DFT results

crystal & system & method & remark & log10 of the rate coefficient in s⁻¹ for crossing the barrier out of the adsorbed state at 800 °C & log10 of the rate coefficient in s⁻¹ for crossing the barrier out of the adsorbed state at 1000 °C \\
\hline
H-terminated Si(001)-(2×1) except at the reaction site & reaction SiH2Cl2(g) → SiHCl2* + H* (dissociative adsorption) at the two atoms of one dimer (bare Si and bare Si), 2.36 nm² cell & transition-state theory on HSE06-D3(BJ)//r²SCAN+rVV10 & r2SCAN+rVV10 missed its lab check on barriers & 11.7 & 11.7 \\
clean 2×1-reconstructed Si(001) with two top layers of Ge & reaction PH3(g) → PH2* + H* (dissociative adsorption) at the two atoms of one dimer (bare Ge and bare Ge), 2.36 nm² cell & transition-state theory on rev-vdW-DF2//r²SCAN+rVV10 & r2SCAN+rVV10 missed its lab check on barriers & 8.2 & 8.8 \\